clean TiC(100) surface with an adsorbed Nb_5 cluster, minimum-energy configuration found, non-reacted with the surface
functional: RPBE
remark: the same calculation in r2SCAN+rVV10 missed its lab check; rests on an intact structure that is metastable against reacting with the surface
energy to split into supported clusters of 3 and 2 atoms: 1.43 eV

5-atom Mn cluster on the bare, p(2×2)-reconstructed Si(100) surface with buckled dimers, minimum-energy configuration found, non-reacted with the surface
functional: r2SCAN+rVV10
remark: this method missed its lab check; an atom lies within the surface; includes a change of depth between the clusters; the flat form isn't level
energy to split into supported clusters of 3 and 2 atoms: 0.56 eV